At the hybrid DFT (HSE06) level, oxygen vacancy in TiN(001)/a-Ta2O5/TiN(001) stack with 5.2 extra O atoms per nm² (in a-Ta2O5, 6.8 Å from the outermost atomic plane of the electrode at interface 2, coordinated by 2 Ta, 8.6×10¹³ cm⁻²) (remark: one site in one model; includes a wider rearrangement of the stack; a lone defect's would differ; not checked against measurements) shows a defect formation energy, EF set by the metal electrode, μ from the total energy of the O2 molecule of 3.17 eV, an E(O in the electrode on an inner N site, that N displaced towards or into the interface) − E(O at this site) of 3.40 eV, an O scavenging energy with this site's O substituting at an already empty N site in the electrode (negative = energy gain) of -1.10 eV and an energy to move O from this site to the nearer interface (negative if favorable) of 0.43 eV.

According to hybrid DFT (HSE06), a Ru vacancy in a stack of amorphous Al2O3 between Ru(0001) electrodes (4.2 Å into the electrode, measured from interface 1, bonded to 12×Ru, 10.5×10¹³/cm²) (remark: one site in one model; run without spin; a hybrid's energy for a metal is a doubtful reference; not checked against measurements) has an E_f at the electrode's Fermi level vs. hcp Ru of 3.06 eV.

At the hybrid DFT (HSE06) level, F_O in a-HfO2 between ruthenium electrodes with (0001) surfaces (in a-HfO2, 4.0 Å from the outermost atomic plane of the electrode at interface 1, coordinated by 3 Hf, 10.5×10¹³ cm⁻²) (remark: one site in one model; the defect moves or rebonds away from this site; run without spin; not checked against measurements) shows a formation energy with EF at the electrode Fermi level, relative to F2 and O2 molecules of -0.57 eV.

At the DFT (r2SCAN) level, Al on Hf's site in a stack of monoclinic HfO2(010) between TiN(001) electrodes with 3.7 more O per nm² (8.4 Å from the electrode's outer plane at interface 1, in the monoclinic HfO2, at a site bonded to 7 O, 9.4×10¹³ per cm²) (remark: one site in one model; not checked against measurements) shows a formation energy at the electrode's Fermi level, against fcc Al and hcp Hf of 2.69 eV.

At the hybrid DFT (HSE06) level, interstitial Cl atom in a stack of amorphous HfO2 and amorphous SiO2 contacted on both sides by TiN(001) electrodes, with 1.7 additional O atoms per square nanometre (2.3 Å from the electrode's outer plane at interface 1 (with the amorphous HfO2), 8.6×10¹³ per cm²) (remark: one site in one model; the defect moves or rebonds away from this site; includes a wider rearrangement of the stack; not checked against measurements) shows a defect formation energy, EF set by the metal electrode, μ from the total energy of the Cl2 molecule of -2.13 eV.

At the LAK level, an O vacancy in a stack of monoclinic HfO2(001) between Ti3AlC(001) electrodes (6.7 Å from the electrode's outer plane at interface 2, in the monoclinic HfO2, at a site bonded to 4 Hf, 7.5×10¹³ per cm²) (remark: one site in one model; far spins add noise; not checked against measurements) shows a defect formation energy, EF set by the metal electrode, μ from the total energy of the O2 molecule of 6.64 eV, an O scavenging energy, site to electrode interstitial (negative if favorable) of 2.80 eV, an O scavenging energy with this site's O substituting at an already empty C site in the electrode (negative = energy gain) of 1.48 eV and an energy to move O from this site to the nearer interface (negative if favorable) of 1.41 eV.

At the DFT (PBEsol) level, Ti_Zr in an amorphous-ZrO2 stack between TiN(001) electrodes carrying 5.2×10¹⁴ additional O per cm² (mixed N/O site (1 N, 6 O), 2.3 Å from the electrode's outermost plane at interface 1, 8.6×10¹³ cm⁻²) (remark: one site in one model; includes a wider rearrangement of the stack; not checked against measurements) shows a formation energy at the electrode's Fermi level against hcp Ti and hcp Zr of 1.25 eV.

At the LAK level, Sr incorporated in place of Hf in a stack of (010)-oriented monoclinic HfO2 between (110)-oriented molybdenum electrodes with 5.6 additional O per nm² (2.9 Å from the electrode's outer plane at interface 1, at a site bonded to 7 O, 9.4×10¹³ per cm²) (remark: one site in one model; not checked against measurements) shows a formation energy at the electrode's Fermi level, against fcc Sr and hcp Hf of 1.94 eV.